According to vdW-DF3-opt2, Zr2PbP (space group No. 194) (under biaxial strain of -1.5% in the (10-10) plane) (remark: doubtful: the average over energy may be far from the value at the Fermi level itself, and can even change the other way) has a DOS within ~0.2 eV of E_F of 0.730 states/eV per atom.
At the r2SCAN+SOC level, TiCoCuZn (space group No. 216) shows a DOS within ~0.2 eV of E_F of 0.515 states/eV per atom, a maximum atom-resolved spin moment of 1.540 μ_B and a maximum absolute site-resolved orbital moment m_orb of 0.053 μ_B.
According to r²SCAN, TlGeTe3 (space group No. 11) (remark: doubtful: the cell's symmetry or starting geometry may have kept it from a lower structure) has a DOS within ~0.2 eV of E_F of 0.340 states/eV per atom.
At the HSEsol level, W5TiNi2 (space group No. 115) shows a DOS within ~0.2 eV of E_F of 0.672 states/eV per atom.
At the PBEsol level, Ru3CuCo3 (space group R3m) shows a DOS within ~0.2 eV of E_F of 1.210 states/eV per atom, a spin polarisation near the Fermi level of -14.18 % and a maximum atom-resolved spin moment of 1.489 μ_B.
At the r²SCAN level, CaAu2Al (space group No. 194) shows a DOS within ~0.2 eV of E_F of 0.333 states/eV per atom.
At the r²SCAN level, TiAl7 (space group No. 225) (under biaxial strain of -1% in the (001) plane) shows a DOS within ~0.2 eV of E_F of 0.593 states/eV per atom, an elastic strain energy of 1.509 meV per atom and a half-trace of the in-plane stress tensor (compression negative) of -1.414 GPa.
At the revTPSS level, Al5N2P2As (space group No. 119) (cell parameters taken from Al5N2P2Sb) shows a DOS within ~0.2 eV of E_F of 0.084 states/eV per atom.
At the r²SCAN level, Hf3B2 (space group No. 127) (cell parameters taken from Ta3B2) shows a DOS within ~0.2 eV of E_F of 0.768 states/eV per atom, a G_Hill of 141.4 GPa, an aggregate Young's modulus Y (VRH) of 362.1 GPa, a C11 of 463.3 GPa, a C12 of 165.9 GPa and a C13 of 204.3 GPa.
At the PBEsol level, RuIr8 (space group No. 139) ([100] axis strained uniaxially by +3%) shows a DOS within ~0.2 eV of E_F of 0.875 states/eV per atom, an elastic strain energy of 22.01 meV per atom and a uniaxial tensile stress (negative in compression) of 16.07 GPa.
According to GAM, YTi2Ir2 (space group No. 139) has a DOS within ~0.2 eV of E_F of 1.008 states/eV per atom.
According to LAK, half-Heusler MgCuSb (under biaxial strain of -1.5% in the (001) plane) has a DOS within ~0.2 eV of E_F of 0.120 states/eV per atom, an elastic strain energy of 3.253 meV per atom and a half-trace of the in-plane stress tensor (compression negative) of -1.706 GPa.
At the optB88-vdW level, Ir shows a DOS within ~0.2 eV of E_F of 0.981 states/eV per atom and an average v_F of 7.550 10⁵ m/s.
At the r²SCAN level, Ta2SiC (space group P63/mmc) shows a DOS within ~0.2 eV of E_F of 0.310 states/eV per atom.
According to r²SCAN, AsTe2 (space group No. 164) (remark: doubtful: the k-mesh, or the interpolation on it, may be too coarse) has a DOS within ~0.2 eV of E_F of 0.665 states/eV per atom and an average v_F of 9.305 10⁵ m/s.
At the LDA level, TaNb2N3 (space group No. 71) (P = 6 GPa) shows a DOS within ~0.2 eV of E_F of 0.452 states/eV per atom.
According to BEEF-vdW, Co2CuAl3 (space group P4/mmm) (+1.5% biaxial strain in the (100) plane) has a DOS within ~0.2 eV of E_F of 0.455 states/eV per atom, an elastic strain energy of 4.109 meV per atom and a half-trace of the in-plane stress tensor (compression negative) of 3.515 GPa.
According to PBEsol, La2Ni4CuSi3 (space group P-4m2) has a DOS within ~0.2 eV of E_F of 0.707 states/eV per atom.
At the AM05 level, Ti5Fe4Rh (space group No. 123) shows a DOS within ~0.2 eV of E_F of 0.687 states/eV per atom, a spin polarisation near the Fermi level of 8.75 % and a maximum atom-resolved spin moment of 0.132 μ_B.
According to optB88-vdW, SrCu2GeSb2 (space group No. 164) has a DOS within ~0.2 eV of E_F of 0.121 states/eV per atom.
According to r²SCAN, RhNiZnGa (space group F-43m) (+1.2% biaxial strain in the (110) plane) has a DOS within ~0.2 eV of E_F of 0.480 states/eV per atom, an average v_F of 4.685 10⁵ m/s, an elastic strain energy of 2.880 meV per atom and a half-trace of the in-plane stress tensor (compression negative) of 3.031 GPa.
According to r²SCAN, Ag2Se3 (space group No. 71) has a DOS within ~0.2 eV of E_F of 0.331 states/eV per atom.
According to HSE06, Hf2Co2Pt (space group P4/mbm) has a DOS within ~0.2 eV of E_F of 0.419 states/eV per atom, a spin polarisation near the Fermi level of 4.97 % and a maximum atom-resolved spin moment of 1.478 μ_B.
According to r2SCAN+rVV10, V5Mn4Cu (space group No. 123) has a DOS within ~0.2 eV of E_F of 0.520 states/eV per atom.